Computed values

RuB2 (space group Pmmn) was studied in r2SCAN+rVV10, where its net spin moment equals 0.00 μB/atom.
triclinic Ba3MoB2O9 (space group P1) was studied in DFT (r2SCAN), where its E_f equals -2.84 eV per atom.
Mn3FeSnSb (space group Pmm2) was studied in DFT (r2SCAN), where its highest magnetic moment on any atom equals 4.02 Bohr magnetons, its saturation magnetic polarisation Js equals 0.00 T, its magnitude of the spin polarisation of the Fermi-level density of states equals 0.0 % and its FM stabilisation energy against the most favourable competing order equals -18 meV per magnetic atom.
trigonal Li2BeBr4 (space group P-3m1) was studied in r2SCAN+rVV10, where its E_f equals -1.44 eV per atom.